## lithium silver iodide (Li$_{2}$AgI$_{3}$) in Cmc2$_{1}$, orthorhombic
optB88-vdW results
E$_{form}$: -1.2 eV/atom

## Cs2Ni3S4 in Fmmm, (110) surface, 10.1 Å film
HSE06 results
remark: doubtful: the run may have ended in a false, metastable or unconverged electronic or spin state
calculated band gap E$_{g}$: 0.0 eV

## As2 Cs2 Ga2 O1 in C2/m, monoclinic, (110) surface, 11.4 Å slab
r2SCAN results
surface energy γ: 0.3 J/m^2

## HfTi6SiC4 in P-6m2, neutral Ti vacancy (site 2 of 3), 48-atom cell
r2SCAN results
average nearest-neighbor outward relaxation at the defect site: 0.056 Å
maximum host-atom displacement: 0.080 Å

## intermetallic SrMg$_{2}$Sn$_{4}$ in P-1, triclinic, neutral Sr-site vacancy, 28-atom supercell, elemental reference states
HSE06 results
remark: doubtful: it includes the strain energy of another functional's geometry
formation energy: 2.2 eV

## calcium ruthenium copper silicide (CaRuCuSi$_{2}$), film, in (100) orientation,, about 8 Å thick, with lanthanum in place of the outermost calcium
HSE06 results
calculated band gap E$_{g}$: 0.0 eV

## C4 Mo1 N1 Ti4 in R-3m, rhombohedral, O replacing N, sublattice concentration 1/4
BLYP results
electronic DOS in a window of about ±0.4 eV centered on the Fermi energy: 0.385 states/eV per atom

## Hf2 N1 O1 Zr6 in Fm-3m, cubic
MACE-MPA-0 (machine-learned potential) results
mean atomic volume: 19 Å3/atom

## scandium indium oxide (Sc$_{9}$In$_{3}$O$_{2}$) in P-3m1, trigonal
SG4 results
electronic DOS in a window of about ±0.4 eV centered on the Fermi energy: 0.905 states/eV per atom

## Se4 Te3 in C2/m, monoclinic, neutral Se-site vacancy (3-fold site), supercell of 35 atoms, under tellurium-rich conditions
r2SCAN+D3(BJ)-ATM results
remark: doubtful: it includes the strain energy of another functional's geometry
formation energy: 0.4 eV

## As1 S5 Sc6 in C2/m, monoclinic
rev-vdW-DF2 results
remark: doubtful: it includes the strain energy of another functional's geometry
E$_{form}$: -2.0 eV/atom

## strontium copper nickel fluoride (SrCuNiF$_{6}$) in C2, monoclinic, (100) surface, 5.4 Å slab
PBEsol results
surface energy γ: 0.4 J/m^2